Relaxed structures from a DFT study of interstitial Na near the interface of amorphous Al2O3 on amorphous InGaZn4O7

They can include metastable forms and reference structures, such as a clean host or a free molecule. Learned potentials proposed many of the starting structures, and made any amorphous part.

A periodic cell (Al52Ga11In11NaO155Zn44, charge +1), relaxed in r2SCAN:
274
Lattice="11 0 0 0 11 0 0 0 25.5228" pbc="T T T"
Al 3.632 1.331 0.042
Zn 3.548 4.35 0.052
Zn 0.569 1.302 0.221
O 5.502 3.846 0.176
O 8.583 7.739 0.196
Al 10.706 4.542 0.354
Zn 2.26 6.962 0.406
Zn 10.535 7.875 0.449
Zn 5.105 8.635 0.42
Ga 6.657 0.491 0.52
O 7.025 9.722 0.597
In 7.59 5.809 0.692
O 3.219 8.826 0.803
Zn 8.621 2.317 1.416
O 3 5.571 1.441
O 6.031 7.19 1.452
O 3.941 1.881 1.695
O 10.424 1.558 1.834
O 6.874 1.376 2.118
O 7.754 3.986 2.078
O 10.859 4.453 2.145
O 0.885 7.593 2.087
In 7.76 8.447 2.144
In 5.69 3.192 2.278
Zn 4.465 6.51 2.379
Zn 1.353 5.684 2.575
O 8.72 6.599 2.579
Zn 2.363 8.904 2.638
Zn 10.718 10.897 2.794
Ga 3.049 0.961 3.048
O 9.549 9.363 2.972
O 1.673 10.688 3.031
Zn 0.335 2.77 3.178
O 4.882 4.88 3.332
Zn 10.498 7.682 3.522
In 8.947 4.819 3.649
O 3.807 7.909 3.611
O 6.963 9.591 3.667
Zn 6.33 0.613 3.831
O 2.165 2.443 3.805
O 4.416 10.979 3.788
O 5.451 2.501 4.398
O 1.948 5.481 4.44
Zn 5.245 8.995 4.428
Ga 8.664 10.036 4.614
O 10.206 3.385 4.718
In 3.424 3.864 4.667
O 10.292 0.191 4.787
Zn 5.74 5.792 4.829
O 0.947 8.406 4.823
O 9.954 6.337 5.051
Zn 2.616 7.306 5.061
Zn 1.045 10.365 5.194
O 7.678 0.468 5.342
O 7.563 5.04 5.271
Zn 4.344 0.628 5.646
O 6.37 7.42 5.565
In 0.379 4.861 5.751
O 8.934 8.679 5.837
Zn 9.444 1.619 5.889
Ga 8.144 6.891 5.912
O 2.48 0.333 6.113
O 4.648 4.697 6.087
In 6.459 3.283 6.159
O 5.033 9.808 6.197
In 10.791 8.005 6.58
O 1.849 3.641 6.652
O 3.286 7.758 6.805
Zn 6.647 10.832 6.883
O 5.437 1.506 7.037
Zn 1.545 1.706 6.989
O 8.213 2.514 7.122
Zn 5.378 8.183 7.218
Zn 2.92 9.674 7.284
O 0.589 6.219 7.424
O 0.828 9.574 7.406
O 10.729 1.551 7.558
O 8.72 6.901 7.741
Zn 4.681 5.155 7.966
O 6.253 4.08 8.194
Zn 2.371 6.854 8.203
O 6.764 9.65 8.399
Zn 4.242 1.285 8.54
Zn 9.715 2.927 8.502
Ga 1.986 3.907 8.51
O 5.595 6.795 8.524
Zn 0.052 10.895 8.569
Zn 6.997 2.384 8.746
Zn 7.304 5.664 8.808
O 2.566 2.186 8.863
Zn 10.245 5.778 8.913
O 3.84 10.403 8.851
O 3.126 5.191 9.13
In 8.346 8.532 9.134
O 8.801 4.517 9.317
O 0.405 4.064 9.407
O 9.516 10.19 9.64
O 2.355 7.781 9.832
O 5.689 1.474 9.922
O 8.575 2.099 10.046
Zn 5.694 10.328 9.989
O 1.118 0.072 10.222
O 10.414 7.206 10.222
O 7.512 7.112 10.422
Zn 5.516 7.302 10.377
In 2.792 9.712 10.561
Ga 8.539 0.418 10.738
In 2.132 1.789 10.938
Ga 1.06 7.328 11.018
Ga 8.414 3.736 11.058
O 4.733 8.939 11.068
Zn 3.477 5.21 11.222
O 6.591 3.984 11.306
O 7.159 10.414 11.304
Ga 5.379 2.564 11.364
Zn 0.374 4.451 11.355
Zn 10.771 10.062 11.354
O 3.678 3.277 11.468
O 3.473 0.388 11.747
Zn 8.972 7.008 11.716
O 9.57 5.001 11.821
O 1.662 5.827 12.032
O 4.921 6.274 12.021
O 1.188 8.891 11.981
O 0.674 2.696 12.14
O 9.674 0.431 12.202
O 9.39 8.709 12.588
Zn 6.549 5.389 12.667
Zn 4.699 8.248 12.816
O 8.42 2.73 12.882
Zn 7.897 9.82 12.985
O 5.605 1.721 13.118
Ga 10.126 2.014 13.099
Al 4.102 0.612 13.35
O 7.981 6.322 13.63
Zn 10.995 8.665 13.619
Zn 9.607 5.314 13.772
O 2.963 7.58 13.852
Al 1.868 6.136 13.961
Ga 7.074 2.525 14.118
Zn 1.521 2.736 14.091
O 0.117 6.756 14.146
O 3.123 1.694 14.245
Zn 4.288 3.256 14.186
O 2.759 4.533 14.242
O 6.131 8.21 14.22
O 4.229 10.035 14.203
O 6.162 4.201 14.326
O 10.556 3.815 14.361
Na 4.735 6.354 14.416
O 0.092 1.336 14.453
O 7.17 10.542 14.601
O 1.181 9.727 14.722
Al 2.797 9.041 14.846
Al 7.521 7.336 15.046
Al 5.725 9.691 15.286
Al 0.315 0.041 15.535
O 7.769 1.864 15.732
O 1.647 6.013 15.891
O 9.09 7.747 15.887
O 9.679 10.397 15.934
Al 8.081 0.146 15.956
Al 0.017 6.771 15.984
O 4.83 3.098 16.137
Al 10.72 3.748 16.089
Al 2.699 4.566 16.158
Al 5.93 4.631 16.172
O 6.681 6.328 16.222
O 1.457 3.236 16.251
O 4.274 5.535 16.253
O 3.23 8.714 16.472
O 5.346 0.052 16.574
O 10.095 5.382 16.598
O 6.513 8.838 16.711
O 0.899 0.529 17.04
O 7.446 4.109 17.049
O 0.367 8.214 17.028
Al 9.754 8.967 16.984
Al 4.898 1.685 17.143
O 9.84 2.839 17.252
Al 1.647 1.967 17.531
Al 7.981 2.442 17.542
Al 8.648 5.258 17.636
O 7.753 0.021 17.727
Al 2.016 8.647 17.719
Al 3.654 6.17 17.792
Al 6.472 7.37 17.827
O 3.316 1.482 17.935
O 2.937 4.57 18.009
Al 6.127 10.166 17.996
O 6.212 2.26 18.249
O 5.177 6.363 18.592
O 7.853 6.529 18.569
O 2.525 7.208 18.599
O 9.483 9.393 18.685
O 2.212 9.984 18.834
O 1.104 2.835 18.971
O 8.811 1.858 19.127
Al 10.23 2.999 19.138
O 5.955 8.721 19.065
Al 3.346 0.27 19.242
O 9.252 4.525 19.173
O 5.116 0.063 19.328
Al 8.97 0.101 19.268
Al 2.489 4.05 19.633
Al 5.814 3.019 19.763
O 4.007 3.036 20.145
O 1.142 5.278 20.071
Al 10.017 8.46 20.08
O 6.549 4.593 20.155
Al 8.24 5.566 20.21
O 0.743 8.354 20.161
O 10.692 0.213 20.272
Al 5.284 5.812 20.264
Al 2.018 6.952 20.332
Al 1.201 10.096 20.417
O 9.361 6.951 20.503
Al 5.056 8.569 20.594
O 7.771 10.736 20.562
O 3.604 5.515 20.652
O 2.482 0.361 20.79
Al 6.123 0.266 20.873
O 10.541 2.999 20.976
O 3.328 8.277 20.986
O 5.972 1.99 21.183
O 5.907 7.118 21.258
Al 0.526 4.38 21.438
Al 10.762 1.393 21.685
O 9.538 9.148 21.66
O 5.322 9.914 21.678
Al 4.348 2.557 21.88
O 2.159 3.752 21.993
O 8.384 5.527 22.072
O 1.844 6.607 22.148
Al 9.045 7.275 22.229
Al 8.424 10.44 22.248
O 0.973 10.025 22.364
O 9.242 1.091 22.523
Al 3.28 5.293 22.52
Al 2.375 0.269 22.582
O 3.999 1.083 22.777
O 4.737 4.044 22.814
Al 2.988 8.025 22.768
O 1.099 1.575 22.928
O 6.859 0.261 23.022
O 10.78 4.795 22.993
O 7.652 7.919 23.05
Al 5.993 7.196 23.149
O 4.226 6.78 23.175
O 10.458 7.468 23.305
O 7.556 3.344 23.416
Al 8.956 4.548 23.382
Al 10.645 9.281 23.396
Al 5.09 10.513 23.409
O 3.276 9.801 23.499
Al 7.911 1.622 23.558
Al 0.837 6.326 23.683
Al 1.652 3.219 23.753
O 9 9.924 23.916
Al 6.047 4.185 24.03
O 2.278 5.036 24.079
O 5.762 8.832 24.131
O 6.554 5.845 24.247
O 1.96 7.825 24.248
Al 7.73 8.88 24.587
O 3.048 2.701 24.716
Al 2.142 9.544 25.026
O 5.059 0.381 25.103
O 0.416 3.124 25.104
O 0.323 9.511 25.105
O 9.085 4.692 25.161
O 8.037 1.453 25.285
O 0.363 6.112 25.448
O 2.191 0.299 25.509

A periodic cell (Al52Ga11In11NaO155Zn44, charge +1), relaxed in HSE06:
274
Lattice="11 0 0 0 11 0 0 0 25.5228" pbc="T T T"
Zn 3.542 4.355 0.028
Zn 0.574 1.338 0.168
O 5.491 3.841 0.162
O 8.589 7.761 0.19
Al 10.714 4.567 0.319
Zn 2.249 6.986 0.383
Zn 10.542 7.889 0.428
Zn 5.111 8.648 0.395
Ga 6.655 0.5 0.5
O 7.028 9.733 0.572
In 7.609 5.834 0.686
O 3.217 8.846 0.769
Zn 8.622 2.316 1.398
O 3.006 5.596 1.403
O 6.033 7.208 1.432
O 3.934 1.875 1.656
O 10.441 1.566 1.8
O 6.872 1.376 2.096
O 7.768 3.994 2.055
O 10.885 4.465 2.101
O 0.889 7.594 2.085
In 7.761 8.457 2.119
In 5.713 3.2 2.251
Zn 4.468 6.52 2.36
Zn 1.374 5.685 2.556
O 8.683 6.593 2.561
Zn 2.375 8.912 2.599
Zn 10.696 10.905 2.755
O 9.547 9.358 2.948
Ga 3.057 0.976 3.019
O 1.674 10.699 3.01
Zn 0.337 2.792 3.151
O 4.873 4.88 3.296
Zn 10.5 7.691 3.519
In 8.938 4.822 3.637
O 3.802 7.919 3.598
O 6.97 9.603 3.627
O 4.4 0.022 3.81
Zn 6.313 0.655 3.843
O 2.182 2.452 3.788
O 5.532 2.549 4.346
O 1.96 5.472 4.431
Zn 5.29 8.958 4.407
In 3.443 3.866 4.622
Ga 8.65 10.024 4.592
O 10.21 3.408 4.68
O 10.273 0.183 4.757
Zn 5.761 5.727 4.815
O 0.933 8.406 4.841
O 9.96 6.327 5.019
Zn 2.611 7.318 5.05
Zn 1.04 10.364 5.087
O 7.677 0.446 5.343
O 7.581 5.021 5.273
O 6.357 7.382 5.522
Zn 4.247 0.49 5.695
In 0.386 4.851 5.724
O 8.924 8.653 5.796
Zn 9.415 1.569 5.917
Ga 8.129 6.873 5.885
O 4.641 4.654 6.069
O 2.386 0.242 6.166
In 6.439 3.234 6.17
O 5.079 9.758 6.167
In 10.761 7.97 6.567
O 1.794 3.608 6.664
O 3.234 7.743 6.823
Zn 6.616 10.834 6.883
O 5.355 1.482 6.986
Zn 1.511 1.682 7.011
O 8.182 2.476 7.143
Zn 5.293 8.133 7.173
O 0.554 6.183 7.406
Zn 2.759 9.614 7.392
O 0.752 9.44 7.549
O 10.691 1.497 7.581
O 8.709 6.897 7.712
Zn 4.676 5.137 7.953
O 6.249 4.066 8.184
Zn 2.311 6.826 8.226
O 6.758 9.719 8.441
Zn 4.232 1.234 8.548
Ga 1.962 3.87 8.514
O 5.598 6.784 8.491
Zn 9.705 2.878 8.551
Zn 0.013 10.852 8.606
Zn 7.012 2.398 8.79
Zn 7.312 5.643 8.796
O 2.545 2.151 8.866
Zn 10.252 5.744 8.938
O 3.814 10.351 8.864
O 3.112 5.154 9.099
In 8.292 8.527 9.057
O 8.793 4.486 9.348
O 0.402 4.04 9.438
O 9.469 10.132 9.665
O 5.681 1.468 9.906
O 2.391 7.726 9.875
O 8.571 2.066 10.106
Zn 5.678 10.305 10.051
O 1.131 0.009 10.23
O 10.474 7.138 10.26
Zn 5.519 7.3 10.345
O 7.524 7.123 10.37
In 2.808 9.661 10.6
Ga 8.523 0.366 10.784
In 2.124 1.738 10.934
Ga 8.421 3.722 11.109
Ga 1.103 7.277 11.069
O 4.735 8.89 11.138
Zn 3.461 5.158 11.211
Zn 10.758 9.938 11.304
Ga 5.386 2.541 11.357
O 3.68 3.234 11.448
O 6.61 3.938 11.388
Zn 0.376 4.437 11.403
O 7.109 10.459 11.386
O 3.494 0.367 11.714
Zn 8.974 6.978 11.665
O 9.573 4.991 11.858
O 4.931 6.205 11.939
O 1.189 8.845 12.012
O 0.665 2.65 12.118
O 1.695 5.796 12.092
O 9.739 0.343 12.163
O 9.332 8.65 12.615
Zn 6.452 5.353 12.789
Zn 4.675 7.984 12.839
O 8.504 2.701 12.933
Ga 10.163 1.882 13.02
Zn 7.712 9.623 13.01
O 5.607 1.722 13.125
Al 4.082 0.644 13.318
Zn 10.935 8.672 13.65
O 7.966 6.28 13.653
Zn 9.653 5.384 13.806
O 3.011 7.63 13.921
Al 1.98 6.123 14.042
O 3.071 1.739 14.14
Ga 7.122 2.471 14.119
Zn 1.489 2.841 14.101
Zn 4.301 3.268 14.095
O 6.24 8.365 14.118
O 4.21 10.117 14.233
O 2.817 4.525 14.267
O 0.249 6.84 14.277
O 6.189 4.113 14.374
O 10.8 4.069 14.422
O 10.997 1.494 14.544
O 1.121 9.871 14.633
O 7.207 10.656 14.618
Al 2.716 9.187 14.78
Al 7.511 7.364 14.986
Al 5.727 9.9 15.251
Al 0.301 0.146 15.544
Na 4.636 7.446 15.518
O 7.784 1.908 15.791
O 8.885 7.932 15.918
Al 8.106 0.193 16.001
O 1.815 5.956 15.998
O 9.706 10.478 15.978
Al 10.841 3.886 16.133
Al 5.92 4.735 16.11
Al 0.264 6.75 16.077
O 4.602 3.212 16.154
Al 2.913 4.42 16.186
O 6.628 6.439 16.191
O 1.522 3.246 16.31
O 4.311 5.589 16.317
O 3.091 8.835 16.416
O 5.351 0.214 16.551
O 10.157 5.522 16.667
O 6.115 8.874 16.698
O 7.445 4.229 16.991
O 0.357 8.254 17.018
Al 9.738 9.009 16.969
O 0.927 0.561 17.05
Al 4.858 1.797 17.154
O 9.856 3.016 17.242
Al 8.001 2.591 17.498
Al 1.648 1.995 17.579
Al 8.678 5.323 17.639
Al 1.986 8.713 17.733
O 7.718 10.898 17.723
Al 6.451 7.439 17.843
Al 3.596 6.122 17.862
O 3.312 1.52 17.983
Al 6.049 10.21 17.974
O 3.011 4.508 18.092
O 6.209 2.371 18.21
O 5.122 6.487 18.625
O 7.823 6.563 18.559
O 2.483 7.24 18.575
O 9.53 9.418 18.684
O 2.215 10.02 18.863
O 8.832 1.845 18.995
O 1.083 2.852 19.012
Al 10.218 3.035 19.122
O 6.047 8.789 19.104
Al 8.951 0.097 19.225
O 9.197 4.542 19.183
O 5.111 0.105 19.323
Al 3.344 0.309 19.272
Al 2.495 4.048 19.718
Al 5.803 3.053 19.759
O 6.519 4.633 20.141
O 1.129 5.319 20.054
Al 10.022 8.487 20.081
O 4.016 3.023 20.193
Al 8.203 5.609 20.204
O 0.747 8.391 20.173
O 10.689 0.247 20.276
Al 5.27 5.855 20.262
Al 2.006 6.987 20.321
Al 1.187 10.139 20.432
O 9.348 6.981 20.488
O 3.602 5.518 20.647
Al 5.093 8.585 20.585
O 7.799 10.785 20.562
O 2.478 0.387 20.808
Al 6.146 0.28 20.857
O 10.489 3.035 20.966
O 3.363 8.275 20.962
O 6.014 2.008 21.166
O 5.926 7.134 21.262
Al 0.482 4.423 21.406
Al 10.759 1.43 21.668
O 9.536 9.168 21.656
O 5.335 9.939 21.661
Al 4.41 2.55 21.896
O 2.12 3.798 21.935
O 8.372 5.556 22.057
O 1.854 6.635 22.126
Al 9.045 7.299 22.217
Al 8.446 10.479 22.24
O 0.968 10.062 22.372
O 9.255 1.123 22.532
Al 3.273 5.308 22.499
Al 2.376 0.295 22.59
Al 3.011 8.033 22.743
O 4.016 1.091 22.78
O 4.736 4.048 22.819
O 1.102 1.614 22.898
O 6.87 0.281 23.007
O 10.763 4.836 22.968
Al 6.002 7.204 23.146
O 7.661 7.922 23.058
O 4.236 6.78 23.159
O 10.464 7.489 23.282
O 7.556 3.369 23.412
Al 8.945 4.583 23.368
Al 10.648 9.297 23.385
Al 5.099 10.521 23.39
Al 7.912 1.646 23.546
O 3.285 9.808 23.467
Al 1.645 3.249 23.71
Al 0.841 6.349 23.653
O 9.006 9.943 23.904
Al 6.048 4.202 24.032
O 2.272 5.046 24.041
O 5.764 8.844 24.106
O 1.972 7.839 24.214
O 6.556 5.856 24.255
Al 7.739 8.896 24.573
O 3.028 2.715 24.689
Al 2.145 9.554 24.984
O 5.061 0.386 25.083
O 0.407 3.153 25.056
O 9.089 4.728 25.141
O 0.331 9.511 25.089
O 8.027 1.468 25.268
O 2.187 0.315 25.436
O 0.373 6.136 25.417
Al 3.632 1.341 25.52

A periodic cell (Al52Ga11In11NaO155Zn44, net moment 1 μB), relaxed in HSE06:
274
Lattice="11 0 0 0 11 0 0 0 25.5228" pbc="T T T"
Zn 3.535 4.35 0.032
O 5.479 3.831 0.149
Zn 0.57 1.339 0.175
O 8.587 7.757 0.183
Al 10.709 4.561 0.316
Zn 2.227 6.996 0.405
Zn 5.105 8.642 0.4
Ga 6.645 0.493 0.503
Zn 10.532 7.881 0.453
O 7.025 9.726 0.57
In 7.601 5.822 0.694
O 3.21 8.856 0.764
Zn 8.611 2.306 1.405
O 3.001 5.594 1.396
O 6.022 7.205 1.424
O 3.925 1.865 1.638
O 10.43 1.552 1.783
O 7.749 3.985 2.041
O 6.861 1.371 2.092
O 10.885 4.452 2.092
O 0.892 7.585 2.079
In 7.757 8.445 2.127
In 5.698 3.197 2.26
Zn 4.465 6.51 2.368
O 8.662 6.57 2.539
Zn 1.374 5.662 2.569
Zn 2.38 8.908 2.608
Zn 10.69 10.896 2.748
O 9.551 9.338 2.95
Ga 3.059 0.977 3.017
O 1.675 10.696 2.985
Zn 0.328 2.778 3.153
O 4.861 4.872 3.303
Zn 10.519 7.687 3.531
In 8.924 4.808 3.634
O 3.805 7.919 3.597
O 6.979 9.605 3.631
O 4.404 0.015 3.799
Zn 6.323 0.656 3.848
O 2.175 2.443 3.783
O 5.529 2.537 4.352
O 1.951 5.475 4.442
Zn 5.289 8.97 4.404
Ga 8.662 10.024 4.602
O 10.283 0.179 4.746
O 10.191 3.383 4.681
In 3.425 3.86 4.66
Zn 5.763 5.73 4.813
O 0.951 8.422 4.839
O 9.948 6.343 5.006
Zn 2.617 7.307 5.057
Zn 1.063 10.383 5.058
O 7.69 0.455 5.34
O 7.578 5.015 5.274
O 6.369 7.39 5.512
Zn 4.263 0.512 5.684
In 0.368 4.844 5.737
O 8.929 8.673 5.837
Zn 9.428 1.603 5.887
Ga 8.143 6.875 5.88
O 4.658 4.663 6.079
O 2.4 0.244 6.159
In 6.447 3.244 6.172
O 5.086 9.769 6.17
In 10.785 7.993 6.569
O 1.831 3.61 6.656
O 3.251 7.743 6.825
Zn 6.63 10.845 6.881
O 5.368 1.489 6.992
Zn 1.519 1.69 6.994
O 8.188 2.474 7.149
Zn 5.297 8.122 7.15
O 0.565 6.199 7.411
Zn 2.787 9.624 7.379
O 10.703 1.498 7.573
O 0.79 9.427 7.593
O 8.697 6.874 7.715
Zn 4.685 5.144 7.958
O 6.253 4.066 8.205
Zn 2.316 6.839 8.233
Zn 4.237 1.242 8.542
Zn 9.708 2.887 8.533
Ga 1.974 3.877 8.509
O 5.605 6.795 8.493
O 6.777 9.754 8.455
Zn 0.022 10.859 8.598
Zn 7.017 2.387 8.786
Zn 7.32 5.644 8.788
O 2.558 2.16 8.88
Zn 10.261 5.747 8.921
O 3.828 10.358 8.87
In 8.299 8.528 9.023
O 3.122 5.156 9.115
O 0.417 4.04 9.442
O 8.803 4.49 9.358
O 9.479 10.127 9.672
O 5.681 1.473 9.914
O 2.425 7.716 9.9
O 8.583 2.065 10.111
Zn 5.688 10.315 10.053
O 1.138 0.015 10.235
O 10.494 7.124 10.268
Zn 5.53 7.315 10.343
O 7.533 7.141 10.371
In 2.816 9.668 10.592
Ga 8.53 0.361 10.778
In 2.128 1.748 10.934
Ga 8.431 3.724 11.102
Ga 1.119 7.273 11.076
O 4.744 8.903 11.148
Zn 3.47 5.166 11.196
Zn 10.771 9.938 11.288
Ga 5.394 2.543 11.361
O 6.622 3.934 11.406
Zn 0.379 4.442 11.394
O 7.105 10.487 11.406
O 3.692 3.243 11.495
Zn 8.988 6.981 11.647
O 3.486 0.372 11.727
O 9.577 4.991 11.868
O 4.939 6.21 11.941
O 1.189 8.845 12.018
O 0.665 2.653 12.128
O 1.701 5.795 12.11
O 9.741 0.327 12.17
O 9.324 8.634 12.638
Zn 6.46 5.359 12.786
Zn 4.674 7.983 12.837
O 8.513 2.7 12.946
Ga 10.165 1.87 13.013
Zn 7.716 9.626 13.007
O 5.606 1.721 13.138
Al 4.078 0.649 13.326
Zn 10.939 8.675 13.645
O 7.965 6.27 13.673
Zn 9.655 5.384 13.805
O 3.011 7.631 13.928
Al 1.98 6.122 14.041
Ga 7.122 2.473 14.118
Zn 1.487 2.845 14.098
Zn 4.296 3.277 14.065
O 6.234 8.364 14.126
O 3.069 1.741 14.159
O 4.207 10.121 14.24
O 2.816 4.527 14.279
O 0.259 6.849 14.293
O 6.187 4.114 14.376
O 10.822 4.094 14.437
O 10.988 1.504 14.552
O 1.121 9.877 14.636
O 7.207 10.65 14.625
Al 2.714 9.189 14.78
Al 7.508 7.365 14.988
Al 5.726 9.897 15.251
Al 0.3 0.152 15.544
Na 4.632 7.445 15.518
O 7.78 1.908 15.795
O 8.868 7.938 15.935
Al 8.104 0.194 16.003
O 1.826 5.956 16.019
O 9.706 10.483 15.982
Al 10.849 3.896 16.142
Al 5.918 4.735 16.106
Al 0.276 6.75 16.087
O 4.596 3.212 16.152
Al 2.922 4.409 16.187
O 6.625 6.441 16.197
O 1.524 3.245 16.32
O 4.314 5.587 16.319
O 3.086 8.836 16.419
O 5.349 0.215 16.554
O 10.162 5.53 16.682
O 6.1 8.875 16.704
O 7.445 4.231 16.988
O 0.355 8.259 17.022
Al 9.736 9.012 16.97
O 0.923 0.561 17.054
Al 4.854 1.798 17.149
O 9.856 3.022 17.241
Al 8 2.595 17.495
Al 1.647 1.994 17.584
Al 8.673 5.33 17.638
Al 1.982 8.719 17.735
O 7.715 10.894 17.724
Al 6.442 7.44 17.841
Al 3.582 6.124 17.854
O 3.312 1.518 17.987
Al 6.045 10.212 17.978
O 3.015 4.505 18.099
O 6.206 2.372 18.206
O 5.107 6.496 18.624
O 7.812 6.562 18.563
O 2.474 7.243 18.575
O 9.529 9.419 18.686
O 2.213 10.024 18.866
O 8.83 1.845 18.989
O 1.079 2.851 19.016
Al 10.214 3.037 19.12
O 6.049 8.79 19.107
Al 8.947 0.096 19.224
O 9.188 4.542 19.182
O 5.111 0.106 19.331
Al 3.344 0.31 19.28
Al 2.494 4.05 19.727
Al 5.796 3.049 19.756
O 1.12 5.324 20.047
O 6.51 4.631 20.133
Al 10.02 8.486 20.08
O 4.012 3.015 20.193
Al 8.194 5.611 20.202
O 0.745 8.394 20.174
O 10.686 0.249 20.275
Al 5.262 5.854 20.256
Al 2.001 6.988 20.32
Al 1.183 10.141 20.438
O 9.347 6.979 20.484
O 3.596 5.514 20.642
Al 5.091 8.58 20.583
O 7.798 10.786 20.559
O 2.476 0.383 20.815
Al 6.147 0.278 20.872
O 10.479 3.038 20.961
O 3.361 8.269 20.958
O 6.014 2.009 21.164
O 5.924 7.128 21.257
Al 0.473 4.427 21.399
Al 10.753 1.434 21.665
O 9.53 9.167 21.651
O 5.333 9.93 21.66
Al 4.409 2.546 21.896
O 2.112 3.8 21.916
O 8.364 5.557 22.05
O 1.85 6.635 22.121
Al 9.042 7.298 22.213
Al 8.445 10.477 22.239
O 0.958 10.064 22.377
O 9.251 1.123 22.529
Al 3.269 5.305 22.495
Al 2.369 0.295 22.601
Al 3.01 8.027 22.742
O 4.015 1.085 22.774
O 4.732 4.048 22.808
O 1.099 1.62 22.882
O 6.865 0.28 22.989
O 10.753 4.839 22.958
O 4.234 6.774 23.15
Al 6.001 7.199 23.145
O 7.658 7.924 23.052
O 10.463 7.488 23.27
O 7.549 3.366 23.4
Al 8.936 4.584 23.365
Al 10.644 9.292 23.394
Al 5.093 10.508 23.391
Al 7.904 1.645 23.544
O 3.283 9.797 23.455
Al 1.64 3.25 23.703
Al 0.838 6.347 23.654
O 9.001 9.941 23.901
Al 6.041 4.199 24.03
O 2.263 5.04 24.027
O 5.759 8.836 24.104
O 6.556 5.851 24.244
O 1.973 7.831 24.213
Al 7.737 8.89 24.577
O 3.03 2.717 24.67
O 0.404 3.152 25.043
Al 2.139 9.547 24.979
O 5.057 0.377 25.072
O 9.085 4.723 25.132
O 0.327 9.498 25.09
O 8.012 1.462 25.261
O 2.179 0.319 25.378
O 0.363 6.132 25.409
Al 3.628 1.34 25.503
